{"compound": "orthorhombic BaCu2S2(100) covered by hexagonal NbN(10-11)", "method": "r²SCAN+rVV10 with HSE06 band edges", "remark": "this method failed a lab check: a barrier's change between two metals on one substrate", "φBn [eV]": 0.94, "φBp [eV]": 1.09}
{"compound": "Cr(110) on Ta3N5(110) (pseudobrookite structure)", "method": "r²SCAN+rVV10 with HSE06 band edges", "φBn [eV]": 0.19}
{"compound": "ZrCr2/4H-SiC(0001) Schottky contact", "method": "r²SCAN with HSE06 band edges", "remark": "this method failed its lab check", "φBn [eV]": 1.02, "φBp [eV]": 2.12}
{"compound": "monolayer PdSe2 on Cu(110)", "method": "r²SCAN+rVV10 with HSE06 band edges", "remark": "the sheet didn't stay whole; this method failed a lab check: a barrier's change between two contacts, against spectra", "φBn [eV]": 0.854, "φBp [eV]": 1.391}
{"compound": "Bi/CdS(000-1) Schottky contact", "method": "r²SCAN with HSE06 band edges", "remark": "this method failed a lab check: a barrier's change between two contacts on one III–V crystal; this method failed a lab check: a barrier's change between two nitrides or other such compounds on Si or Ge", "φBn [eV]": 0.84, "φBp [eV]": 1.33}
{"compound": "orthorhombic LaRhO3(001) covered by cubic ScAs(100)", "method": "r²SCAN+rVV10 with HSE06 band edges", "remark": "this method failed a lab check: a barrier's change between two metals on one substrate", "φBn [eV]": 0.82, "φBp [eV]": 1.32}
{"compound": "NbO on GaN(0001)", "method": "r²SCAN with HSE06 band edges", "remark": "this method failed its lab check", "φBn [eV]": -0.34, "φBp [eV]": 3.50}
{"compound": "MgAgAs-type HoAuSn(110) covered by cubic LaZn(110)", "method": "r²SCAN+rVV10 with HSE06 band edges", "remark": "this method failed a lab check: a barrier's change between two metals on one substrate; 4f levels left out", "φBn [eV]": 0.14, "φBp [eV]": -0.10}